[r2SCAN] Cu2InAlSeS3 (P1): avg. on-site spring constant k of Cu = 57 N/m, avg. on-site spring constant k of In = 154 N/m, avg. on-site spring constant k of Al = 186 N/m, avg. on-site spring constant k of Se = 147 N/m, avg. on-site spring constant k of S = 155 N/m
[r2SCAN+U] ZnNiFe4O8 (R3m): avg. on-site spring constant k of Zn = 159 N/m, avg. on-site spring constant k of Ni = 176 N/m, avg. on-site spring constant k of Fe = 249 N/m, avg. on-site spring constant k of O = 198 N/m
[r2SCAN] La4Si2O7S3 (I4_1/amd): avg. on-site spring constant k of La = 159 N/m, avg. on-site spring constant k of Si = 706 N/m, avg. on-site spring constant k of O = 275 N/m, avg. on-site spring constant k of S = 91 N/m
[r2SCAN+rVV10] Ca5GeSe6 (C2/m): avg. on-site spring constant k of Ca = 81 N/m, avg. on-site spring constant k of Ge = 39 N/m, avg. on-site spring constant k of Se = 82 N/m
[r2SCAN] Ag5(PO4)Se (P4/nmm): avg. on-site spring constant k of Ag = 66 N/m, avg. on-site spring constant k of P = 889 N/m, avg. on-site spring constant k of O = 294 N/m, avg. on-site spring constant k of Se = 94 N/m
[r2SCAN] ZrNiGe (Pnma): avg. on-site spring constant k of Zr = 180 N/m, avg. on-site spring constant k of Ni = 114 N/m, avg. on-site spring constant k of Ge = 192 N/m
[r2SCAN] Yb2O2(CN2) (P-3m1): avg. on-site spring constant k of Yb = 244 N/m, avg. on-site spring constant k of C = 866 N/m, avg. on-site spring constant k of O = 201 N/m, avg. on-site spring constant k of N = 487 N/m
[r2SCAN] orthorhombic perovskite TbRhO3: avg. on-site spring constant k of Tb = 219 N/m, avg. on-site spring constant k of Rh = 460 N/m, avg. on-site spring constant k of O = 209 N/m